DFT results

wurtzite GaN, Mn_Ga–Zn_Ga, charge 0, spin 3/2, about Cs symmetry, nucleus: Ga with 4 N at 1.93 to 1.97 Å, 3.17 Å from the atom with the most spin, mean of 2 alike by HSE06 (remark: the isotropic part lacks core polarization) => Fermi contact term for ⁶⁹Ga 31.0 MHz, b(⁶⁹Ga) (axial hf term, A∥ = a + 2b) 1.77 MHz
β-Ga2O3 (space group C2/m), Ir_Ga, charge +1, spin 1/2, on the Ga site with 6 O at a mean 2.00 Å, about Cs symmetry, nucleus: Ga with 4 O at 1.82 to 1.88 Å, 3.37 Å from the atom with the most spin, mean of 2 alike by DD-PBE0 on HSE06 geometries (remark: the isotropic part lacks core polarization) => Fermi contact term for ⁶⁹Ga -15.2 MHz, b(⁶⁹Ga) (axial hf term, A∥ = a + 2b) -0.46 MHz